thermal ALD of WSi2 on Si-terminated tetragonal WSi2(112) using WOF4 and then SiH2Cl2, doses: 10 Pa for 2 s then 100 Pa for 10 s, with 5 s purges by a mean-field microkinetic model on rev-vdW-DF2 (worse than guessing on published processes) (remark: this model missed its lab check; some by-products' volatility is assumed; saturation is unsure, as dense layers rebuild the surface; no growth of WSi2, with solid SiO2 favoured; that may be false, as this functional puts deposition too far uphill; not yet steady) → net growth per cycle (GPC) of Si at 200 °C 0.00 atoms/nm², net growth per cycle (GPC) of W at 200 °C 0.00 atoms/nm², net growth per cycle (GPC) of Si at 400 °C 0.11 atoms/nm², net growth per cycle (GPC) of W at 400 °C 0.056 atoms/nm²
TaF5/Si2Cl6/H2 thermal ALD of TaSi2 (dosed in that order) on Si-terminated TaSi2(10-12), doses: 10 Pa for 2 s then 100 Pa for 10 s then 100 Pa for 10 s, with 5 s purges by a mean-field microkinetic model on optB88-vdW//rev-vdW-DF2 (worse than guessing on published processes) (remark: this model missed its lab check; some by-products' volatility is assumed; no growth of TaSi2; that may be false, as this functional puts deposition too far uphill) → net growth per cycle (GPC) of Si at 300 °C 0.027 atoms/nm², net growth per cycle (GPC) of Ta at 300 °C 0.045 atoms/nm²